Computed values

Crystal	Space group	System	Functional	Remark	Result
Ag2MgSiSe3S	Cm	-	r2SCAN	-	shortest Si–S distance 2.15 Å; shortest Si–Se distance 2.29 Å; shortest Mg–S distance 2.49 Å; shortest Ag–S distance 2.52 Å
4H-SiC	P6$_3$mc, No. 186	vacancy–F complex (v$_\text{Si}$–F$_\text{i}$)	HSE06	v_Si–F_i(+1) can rearrange into a lower defect; v_Si–F_i can rearrange into a lower defect	donor level (+1/0) above E$_v$ 0.27 eV; donor ionization energy (+1/0) 2.87 eV